First-principles data

monoclinic Al5 La2 Ni5 [Pm, monoclinic] / r²SCAN / ρλ along the worst axis: 46.7 ×10⁻¹⁶ Ω m²
tetragonal Cu5 Ge1 Sn1 [P4/mmm, tetragonal] / r²SCAN / ρλ along the worst axis: 13.0 ×10⁻¹⁶ Ω m²
tetragonal Al1 O4 Rh1 [I4_1md, tetragonal] / r²SCAN / ρλ along the worst axis: 161 ×10⁻¹⁶ Ω m²
tetragonal Ag1 In4 Zn1 [P4/mmm, tetragonal] / r²SCAN / ρλ along the worst axis: 12.1 ×10⁻¹⁶ Ω m²
orthorhombic Co1 Pd2 S2 [Ibam, orthorhombic] / r²SCAN / ρλ along the worst axis: 23.8 ×10⁻¹⁶ Ω m²
hexagonal Ni2 Sn1 Y1 [P6_3/mmc, hexagonal] / r²SCAN / ρλ along the worst axis: 22.0 ×10⁻¹⁶ Ω m²
tetragonal Bi1 In5 Sn4 [P4/mmm, tetragonal] / r²SCAN / ρλ along the worst axis: 11.3 ×10⁻¹⁶ Ω m²
tetragonal Ca1 Ga1 Ge1 Pt2 [P4/nmm, tetragonal] / r²SCAN / ρλ along the worst axis: 26.5 ×10⁻¹⁶ Ω m²